{"formula": "GaAs", "sg": "F-43m", "case": "ordered substitutional alloy with C occupying 1/8 of the Ga sites, neutral Ga7CAs8 supercell, space group F-43m, uniaxial tension along [111], all other stress components relaxed", "xc": "r²SCAN", "remark": "the structure may change to another form before the highest stress; run without spin, though a magnetic state lies lower at the highest stress", "distance between the C-As neighbours that the load stretches most (at 11.6% tensile strain) [Å]": 3.494, "distance between the C-As neighbours that the load stretches most (at 11.9% tensile strain) [Å]": 3.505, "distance between the C-As neighbours that the load stretches most (at 12.5% tensile strain) [Å]": 3.572, "distance between the C-As neighbours that the load stretches most (at 15% tensile strain) [Å]": 3.744, "distance between the C-As neighbours that the load stretches most (at 17.5% tensile strain) [Å]": 3.904, "distance between the C-As neighbours that the load stretches most (at 20% tensile strain) [Å]": 4.018}